Calculated properties

With DFT (LDA), we obtain for LiBa<sub>3</sub>Ti<sub>5</sub>Ta<sub>3</sub>O<sub>21</sub> [Cmc2<sub>1</sub>] a bulk modulus of 162 GPa. With DFT-r2SCAN, we obtain for BaSn<sub>5</sub> [P6/mmm] a density of 6.66 g/cm³, an energy above competing phases of 69 meV/atom, a cohesive energy of 3.34 eV/atom and a states at Fermi level of 0.48 per eV per atom. Calculations on epsilon-Cu<sub>3</sub>Sn [Pmmn] with the Boltzmann equation for a metal (r²SCAN, scaled by Ziman's formula, with PBEsol's spin-orbit correction) yield a phonon-limited resistivity at 77 K by Ziman's formula in r2SCAN, with any correction for spin-orbit coupling of 1.20 μΩ cm. With Boltzmann equation in r²SCAN+rVV10, with Ni's mass set to 1, we obtain for Gd<sub>2</sub>Ni<sub>2</sub>Cl [P-6m2] (temperature: 300, mass of: Ni, mass: 1.0) (remark: without scattering by electrons or spins; metallic, and in good metals electrons carry most of the heat; the lattice part leaves out scattering by electrons, so may be too high) a mean lattice thermal conductivity at 300 K by the Boltzmann equation in r2SCAN, with one element's mass changed of 2.07 W/(m K), a lattice thermal conductivity in its best direction at 300 K by the Boltzmann equation in r2SCAN, with one element's mass changed of 2.67 W/(m K), a lattice thermal conductivity in its worst direction at 300 K by the Boltzmann equation in r2SCAN, with one element's mass changed of 0.86 W/(m K), a ratio of the best direction's lattice thermal conductivity to the worst's at 300 K by the Boltzmann equation in r2SCAN, with one element's mass changed of 3.10, a mean lattice thermal conductivity with one isotope of each element at 300 K by the Boltzmann equation in r2SCAN, with one element's mass changed of 2.10 W/(m K) and a lattice thermal conductivity along a at 300 K by the Boltzmann equation in r2SCAN, with one element's mass changed of 2.67 W/(m K). Calculations on CaAg3Ge [P4/nmm] with r²SCAN+rVV10 yield a density of 7.05 g/cm³, an energy above competing phases of 99 meV/atom, a cohesive energy of 3.37 eV/atom and a states at Fermi level of 0.37 per eV per atom. With DFT-r2SCAN, we obtain for the (20-21) facet of LuMn<sub>3</sub>B<sub>2</sub> [P6/mmm] a work function of 3.90 eV. With a fit to the RPA's screening (on r²SCAN's bands), we obtain for Zn4SeS3 [P-43m] an inverse range of the screening of 1.27 Å⁻¹. Calculations on ScIrGe [Pnma] with DFT-r2SCAN yield a plasma energy in r2SCAN of 1.79 eV, a resistivity at 300 K of a square wire 8 nm wide in r2SCAN of 108.6 μΩ cm, a phonon-limited resistivity at 77 K by Ziman's formula in r2SCAN of 15.60 μΩ cm, a Drude lifetime of the electrons at 300 K in r2SCAN of 15.6 fs, a rise of the phonon-limited resistivity with temperature at 300 K of 0.363 % per K and a ratio of the highest to the lowest resistivity by direction in r2SCAN of 2.51. With DFT-PBEsol, we obtain for Hf6N5 [C2/m] a volume of 12.4 Å³ per atom. Calculations on the (0001) surface of Y6C3Te2 [R-3m] with DFT-r2SCAN yield a work function of 3.54 eV. Calculations on CuZnW<sub>2</sub>O<sub>8</sub> [P1] (start: r²SCAN) with G0W0@r²SCAN yield a band gap by G0W0 from r2SCAN of 2.56 eV, a least direct gap within one spin by G0W0 from r2SCAN of 2.65 eV, a splitting of the conduction edge between the spins by G0W0 from r2SCAN of 0.00 eV and a splitting of the valence edge between the spins by G0W0 from r2SCAN of 0.00 eV. With r²SCAN, intrinsic part, bands filled at 300 K, we obtain for HgIn2Te2 [P21/m] a spin Hall conductivity in r2SCAN with the spin along its own flow of 86 ħ/e S/cm and a spin Hall conductivity in r2SCAN of 83 ħ/e S/cm.